{"compound": "CsCl-type RhGa (110)", "system": "slab thickness = 10.6 Å", "method": "DFT-r2SCAN", "theoretical E_gap [eV]": 0.0}
{"compound": "Ti2FeIr2CuAl2", "space_group": "P-4m2", "method": "DFT-PBEsol", "electronic DOS in a window of about ±0.4 eV centered on the Fermi energy [states/eV per atom]": 0.565}